Computed values

* gaseous SrMe2⁺, doublet, cation of: dimethylstrontium: ωB97X-D3(BJ) shortest center-to-ligand Sr-C distance 2.407 angstrom, longest Sr(center)–C(ligand) distance 2.855 angstrom, C–Sr–C valence angle 93 degrees
* diamond cubic Si in Fd-3m, B on Si's site next to interstitial Cr, charge 0, spin 5/2, about C3v symmetry, nucleus: B with 4 Si at 2.07 to 2.17 Å and 1 Cr at 2.25 Å, part of the defect, 2.25 Å from the atom with the most spin: PBEsol on HSE06 geometries a_iso(¹¹B) -2.56 MHz, ¹¹B anisotropic hyperfine constant b (A∥ = a + 2b) 0.54 MHz, C_Q(¹¹B) -0.69 MHz, spin density integrated over the atom's Voronoi cell 0.104 electrons
* MnP-type NiSi(010) with one adsorbed Si atom per cell, 114 Å² surface cell: r2SCAN + Boltzmann transport (remark: this method missed its lab check on pure metals) diffuse scattering fraction 1 - p (0 for specular scattering) 0.831, resistivity increase due to surface scattering times film thickness, per surface, for thick films, averaged over the direction of current flow 18.02 μΩ cm nm, one surface's contribution to (ρ − ρ_0)d in a thick film with current along [100] 14.43 μΩ cm nm, one surface's contribution to (ρ − ρ_0)d in a thick film with current along [001] 21.60 μΩ cm nm, diffuse scattering cross section per defect 49.8 Å², Δ(ρd) at 1 defect/nm², relative to the clean surface 10.81 μΩ cm nm
* IGZO in P2/m, #10, W dopant on an In site paired with a Li dopant on a Zn site (WIn–LiZn), chemically ordered cations, lowest-energy relaxed structure in each charge state: DFT-HSE06 (remark: the supercell may bias an open shell's anisotropy; its two charges lie on unlike sites or axes; it may have changed its form; not checked against measurements) (+2/+1) charge transition level above the VBM at +2% biaxial strain in the (001) plane 2.324 eV
* m-HfO2 (111) slab in vacuum (P21/c, 8 cation layers), each face losing 4 O per 49 Å² and gaining 2 F for every O lost: one-shot HSE06 on r2SCAN+rVV10 orbitals and geometries (remark: this method missed its lab check; the k-mesh can miss a band edge) ionization energy from the bulk VBM averaged over both surfaces 10.69 eV
* clean Si(001)-2x1 with its in-plane lattice constant changed by −3.0%, reaction As (adatom) + Si (top layer) → As (top layer) + Si (adatom) (an adatom's exchange into the top layer), 2.22 nm² slab cell: RPBE//r2SCAN+rVV10 (remark: not checked against measurements; a bare dimer is flat rather than buckled in some state) E_rxn -0.06 eV
* a-InGaZnO (In:Ga:Zn = 3:1:2), O atom (bonded to 2 In and 1 Ga; 3.73 Å from the defect) at an O vacancy (charge +2; the missing O was bonded to 3 In; nearest metals In at 2.1 Å, In at 2.2 Å, In at 2.6 Å, In at 2.7 Å and Zn at 3.6 Å): DFT-r2SCAN (remark: not checked against measurements; a learned potential made the glass; without the cell's charged background, about 0.2 eV higher per unit of positive charge; with the core hole its sign may differ) initial-state O 1s binding energy relative to the average for oxygen in the defect-free film 0.20 eV, initial-state O 1s core-level shift (CLS) from the same atom's binding energy in the pristine structure 0.15 eV
* gas-phase dissociative ionization e⁻ + WOF4(OMe2) → WF4(OMe2)⁺ + O + 2 e⁻: ωB97M-V//ωB97X-D3(BJ) (remark: not checked against measurements) thermodynamic energy threshold E_thr at 0 K 14.41 eV
* isolated neutral F–V atom pair, lowest-energy state found, with respect to the isolated atoms: scalar-relativistic Hartree-Fock (remark: not checked against measurements) interatomic potential at 0.9 Å 49.08 eV, interatomic potential at 1 Å 30.36 eV, interatomic potential at 1.1 Å 17.95 eV, interatomic potential at 1.2 Å 9.698 eV, interatomic potential at 1.3 Å 4.298 eV, interatomic potential at 1.4 Å 0.535 eV
* lanthanum–germanium co-doped tetragonal ZrO2 (P42/nmc), on 6.25% and 3.12% of cation sites respectively, with 1.56% of O sites vacant as compensation, fully relaxed Zr29La2GeO63 supercell, one special quasi-random structure: DFT-PBEsol (remark: not checked against measurements) min(a_pc, b_pc, c_pc) 5.108 angstrom, median of the three pseudocubic lattice parameters 5.115 angstrom, max(a_pc, b_pc, c_pc) 5.183 angstrom
* the reaction SiH3SiH* → SiH3* + SiH* on Si-terminated Mo5Si3(110): harmonic transition-state theory on r2SCAN+rVV10//rev-vdW-DF2 (remark: the same calculation in rev-vdW-DF2 missed its lab check on barriers; the saddle is mainly another motion than the bond's breaking) log10 k_fwd (s⁻¹) at 200 °C 7.2, log10 k_fwd (s⁻¹) at 300 °C 8.2, log10 k_fwd (s⁻¹) at 400 °C 9.0, log10 of the backward rate constant in site⁻¹ s⁻¹ at 300 °C and unit coverages 3.8
* (111) surface of iridium with 25% of its fcc hollows occupied by oxygen in a 2×2 superstructure, surface O atom (bonded to H, and to Si of the adsorbate; 2.0 Å above the adsorbate-free surface's top heavy atom) beside reacted SiH2I2 (split into HISi (on Ir and O), OH (with O from the slab, with no bond to the surface) and I (on Ir)), θ = 0.98 nm⁻²: r2SCAN ΔSCF on r2SCAN+rVV10 geometries (remark: its lab check passed, but had no case like this; other products may be lower) O 1s binding energy (referenced to the Fermi level, calibrated to one measured line) 531.49 eV
* gas-phase ion-pair formation e⁻ + Sc(MeCp) → Sc⁺ + MeCp⁻ + e⁻: CCSD(T)//ωB97X-D3(BJ) (remark: not checked against measurements) thermodynamic energy threshold E_thr at 0 K 8.44 eV
* cobalt disilicide in Fm-3m, #225, freestanding 0.75-nm-thick (110)-oriented thin film, slab of 4 atomic layers, ordered N adlayer (5 atoms/nm²) on the top surface: PBEsol on rescaled r2SCAN geometries (remark: this method missed its lab check on elements' work functions) average work function of the top and bottom surfaces 5.23 eV
* TiN(001)/m-HfO2(010)/TiN(001) stack with 3.7 extra O atoms per nm², added O atom (bonded to 2 Ti at 1.94 to 2.03 Å and 1 Hf at 1.99 Å; 1.7 Å into the monoclinic HfO2(010) from the electrode's outer plane) at interstitial O (1.7 Å into the monoclinic HfO2(010) from the electrode's outer plane) in a stack: DFT-r2SCAN (remark: one small model of the interface; includes a wider rearrangement of the stack) ground-state Bader charge of O -1.19 e, electron gain Δn at the core-hole site (bands within ~1 eV of E_F) 0.00
* a-InGaO (In:Ga = 3:1), O atom (neighbours Ga at 1.81 Å (which has 4 O), Ga at 1.99 Å (5 O), In at 2.10 Å (6 O)), defect-free, melt-quenched sample 2, broadened by 1 eV, energy scale aligned to the experimental peak of ZnO: r2SCAN with a full core hole (remark: not checked against measurements; a learned potential made the glass) O K-edge XANES peak height (absolute cross section, peak 1 of 3) 0.93 Mb, O K-edge absorption cross section at the 2nd of 3 peaks 0.78 Mb, absolute height of the 3rd of 3 oxygen K-edge absorption peaks 0.79 Mb
* O vacancy decorated with 2 H atoms near the amorphous Al2O3/amorphous InGa3Zn2O8 interface, 0.4 Å into the a-Al2O3 from interface 2: HISS (remark: one site in one model; a metastable level in HSE06; includes a wider rearrangement of the stack; the same calculation in HSE06 missed its lab check) +1/0 CTL referenced to the VBM of amorphous InGa3Zn2O8 1.54 eV
* CH3CH2CH_ads → CH3CH2C_ads + H_ads on aluminum-terminated theta-phase CuAl2(001): RPBE//rev-vdW-DF2 (remark: not checked against measurements) reaction energy relative to isolated adsorbed species, without coadsorbate interactions 0.36 eV
* three-layer WSe2/MoSe2/WSe2 van der Waals heterostructure with the bottom-to-top stacking sequence AbA CaC AbA, site order bottom to top, uppercase = anion, coherently strained layers: DFT (LDA) (remark: not checked against measurements) lattice constant 3.250 angstrom, electrostatic potential difference (vacuum above minus vacuum below) 0.0 mV, vertical 2D polarization (up is positive) 0.000 pC/m
* (Li, In)-codoped w-ZnO with Li on 4.17% and In on 4.17% of cation sites, zero external stress, single Zn44Li2In2O48 SQS cell, concerted ferroelectric switching via layered hexagonal geometry: DFT (LDA) (remark: not checked against measurements) ferroelectric switching barrier 103.8 meV per formula unit, E_reversed − E_initial (dopants fixed in place) 0.6 meV per formula unit, P_s along c (ΔP/2) 86.8 μC cm⁻²
* the reaction Mo(NH)Br* → Mo(NH)* + Br* on Mo/N-terminated β-Mo2N(001): rev-vdW-DF2 (remark: this method puts whole depositions too far uphill; the program warned about an electronic state) reaction energy relative to isolated adsorbed species, without coadsorbate interactions 0.62 eV
* amorphous SiO2 with 4.1×10¹⁴ OH/cm², reaction O-H* + RuO4 → O-RuO3(OH)* at a full inhibitor layer of 2,2,6,6-tetramethyl-3,5-heptanedione (enol) (bound by Hthd + OH* → C11H19O2* + H2O; 1.4 per nm²), 1.45 nm² supercell, gas pressure 10 Pa: transition-state theory on rev-vdW-DF2//r2SCAN+rVV10 (remark: not checked against measurements; one patch of a glass that a learned potential made; the reference layer relaxed to a lower form; the slab has a lower form; with estimated vibrations) log10 of the rate constant from the adsorbed state in s⁻¹ at 250 °C -1.1
* a-InGaZnO (In:Ga:Zn = 2:1:1), O atom (bonded to 1 In and 2 Ga; 2.89 Å from the defect) at interstitial H (charge +1; as a hydroxyl; nearest metals Ga at 2.4 Å, In at 2.7 Å, In at 2.8 Å, Ga at 2.9 Å and Zn at 3.0 Å): DFT-r2SCAN (remark: such values missed their lab check; a learned potential made the glass) nuclear quadrupole coupling constant C_Q of ¹⁷O 4.37 MHz, EFG tensor asymmetry 0.56
* freestanding Hf0.5Zr0.5O2 membrane with (001) faces and 6 cation layers, derived from the polar oIII polymorph (Pca2_1), polar axis c, Hf and Zr in alternate planes, 1×2 cell, with 2 × (OH⁻ added on the positive face and H⁺ added on the negative face), doped with 2 Gd for Hf and 1 O vacancy per 53 Å² cell, dopants in the outermost cation layer at the polarization's negative face: LDA on r2SCAN+rVV10 geometries (remark: not checked against measurements) dopant formation energy with bixbyite Gd2O3 as source and monoclinic HfO2 as sink -0.524 eV per Gd